Simulation summary

r²SCAN+rVV10 run on restructured, fluorinated β-Ga₂O₃(010) surface bearing terminal and bridging fluorine, after uptake of 0.7 HF molecules per nm², 1.37 nm² cell (remark: a rebuilt layer, which a real surface needn't reach; from a provisional projection) finished: average O-Ga back-bond ICOHP before surface modification (bonds that stay intact, surface O that receives 1 added H) = -5.72 eV, ⟨ICOHP⟩ of intact O–Ga backbonds, after modification, surface O with 1 added H = -5.24 eV
r²SCAN+rVV10 run on initially clean GaN(101̄0) with 3.0 adsorbed HF molecules per nm², 0.99 nm² cell (remark: from a provisional projection) finished: average N-Ga back-bond ICOHP before surface modification (bonds that stay intact, surface N that receives 1 added H) = -7.05 eV, ⟨ICOHP⟩ of intact N–Ga backbonds, after modification, surface N with 1 added H = -5.62 eV
r²SCAN+rVV10 run on GaAs(110) surface carrying 13.3 adsorbed chlorine atoms per nm², with no adsorbates beforehand, 1.35 nm² cell (remark: a rebuilt layer, which a real surface needn't reach; from a provisional projection) finished: average As-Ga back-bond ICOHP before surface modification (bonds that stay intact, surface As that receives 1 added Cl) = -4.64 eV, ⟨ICOHP⟩ of intact As–Ga backbonds, after modification, surface As with 1 added Cl = -4.54 eV